Calculated properties

[r²SCAN] RuTeSe (P213), temperature: 300, carriers: electrons, doping: 19: AMSET n-type PF_best/PF_worst at room temperature and the optimal doping for the best axis = 1.0, maximum figure of merit zT under electron doping at room temperature using an assumed lattice thermal conductivity = 0.41, CBM deformation potential E_def = 1.1 eV, ε∞ (AMSET input) = 16.7